DFT results

diplatinum silicide (I4/mmm, tetragonal), free-standing 1.32 nm thick (101) film, 12 atomic layers, both faces Pt-terminated and cut 0.82 Å above the next Si layer | RPBE on rescaled r2SCAN geometries (remark: not checked against measurements) | formation energy per atom relative to the parent bulk crystal at 0 K: 0.158 eV atom⁻¹ | effective surface energy γ_eff at 0 K (excess energy per nominal area): 1.05 J/m²
Al₃Cu₂ (P3̄m1, trigonal), free-standing 0.47 nm diameter [2-1-10] nanowire, 5 atoms per repeat, as Al3Cu2 | r2SCAN (remark: not checked against measurements; magnetic here, unlike the bulk, perhaps spuriously) | formation energy per atom relative to the parent bulk crystal at 0 K: 1.279 eV atom⁻¹ | effective surface energy γ_eff at 0 K (excess energy per nominal area): 1.68 J/m²